Computed values

non-polar Pbcn phase of HfO₂ with 3.12% of the cations replaced by Ca and 3.12% by W, stress-free, one quasi-random Hf30CaWO64 cell
functional: r2SCAN+rVV10
mean Ca charge state from Bader partitioning, positive for electron loss: 1.59 e
mean Hf charge state from Bader partitioning, positive for electron loss: 2.74 e
mean W charge state from Bader partitioning, positive for electron loss: 3.17 e
mean O charge state from Bader partitioning, positive for electron loss: -1.36 e